Computed values

Calculations on rhombohedral AgFe (R3̄m) (+0.8% (101̄0) biaxial strain) with WC yield a net magnetization of 1.4 μB per atom.
With r²SCAN, we obtain for rammelsbergite (NiAs₂) (Pnnm) (-0.8% (001) biaxial strain) a density of states within about 0.2 eV of the Fermi energy of 0.347 states/eV per atom, a strain energy per atom of 1.413 meV atom⁻¹ and a half-trace of the in-plane stress tensor (compression negative) of -1.756 GPa.
With HSEsol, we obtain for tetragonal SnCdS₂ (P4mm) a calculated energy band gap of 0.0 eV.
With GGA-PBEsol, we obtain for tetragonal ordered PbHf₀.₅Ti₀.₅O₃ (P4/mmm) (at 5 GPa) a mean atomic volume of 13 A^3/atom.
Calculations on trigonal Al₃AgNi (P3m1) with GGA-PBEsol yield a density ρ of 5.373 g cm⁻³, an average distance from each atom to its closest neighbor of 2.473 Å, an a of 4.166 Å, a cell length c of 5.089 Å and a mean distance between the silver site and the 11 closest atoms of 2.695 Å.
With revPBE, we obtain for beta-LiAl (Fd-3m) (+1.5% biaxial strain in the (001) plane) a mean atomic volume of 17 A^3/atom.
With LDA, we obtain for tetragonal MoTa₃ (P4/mmm) (-1.5% (001) biaxial strain) a density of states within about 0.2 eV of the Fermi energy of 1.065 states/eV per atom, a strain energy per atom of 8.283 meV atom⁻¹ and a half-trace of the in-plane stress tensor (compression negative) of -5.398 GPa.
With PBE+U, we obtain for monoclinic Sn₂CoSrO₆ (C2/c) a mean atomic volume of 14 A^3/atom.
With GGA-PBE, we obtain for a sheet of PtSe₂ (strained -1% along both in-plane axes) an average distance from each atom to its closest neighbor of 2.521 Å, a vertical distance between the top and bottom atoms of 2.659 Å, a distance from platinum to the closest atom in its first coordination shell of 2.521 Å and a d_max from Pt to its first coordination shell of 2.521 Å.
Calculations on anatase TiO₂ (I4₁/amd) (+2% (001) biaxial strain) with PBE0 yield a calculated lowest direct band-gap energy E_dir of 4.601 eV. In the lab, unstrained TiO2 (anatase, I41/amd) shows a smallest direct gap of 3.5 eV.
With LDA, we obtain for orthorhombic ordered Hf₀.₂₅Ti₀.₇₅Si (Pmn2₁) (-1% (001) biaxial strain) an a of 3.590 Å, a b-axis lattice constant of 12.86 Å, a cell length c of 5.021 Å, a density ρ of 6.223 g cm⁻³, an average distance from each atom to its closest neighbor of 2.458 Å and a distance from silicon to the closest atom in its first coordination shell of 2.373 Å.
Calculations on hexagonal CdPbSSe (P6₃mc) (uniaxially strained by -2.25% along [0001]) with GGA-PBE yield a lowest zone-center optical phonon frequency (negative if imaginary) of 11.60 cm-1.
With GGA-PBEsol, we obtain for orthorhombic VAlS₄ (Cmmm) (remark: doubtful) a density of states within about 0.2 eV of the Fermi energy of 0.377 states/eV per atom.
With GW (G₀W₀@PBE), we obtain for hexagonal ordered InGa₀.₅Al₀.₅O₃ (P6̄m2) (-1.5% (0001) biaxial strain) a calculated energy band gap of 3.3 eV.
Calculations on rhombohedral Pt₂CsSe₃ (R3̄m) (-0.5% (0001) biaxial strain) with PET-OMAD-S+D3(BJ) (machine-learned potential) yield a mean atomic volume of 26 A^3/atom.
Calculations on orthorhombic Ni₃Ho₂B₆ (Cmmm) with GGA-PBE yield a mean atomic volume of 10 A^3/atom.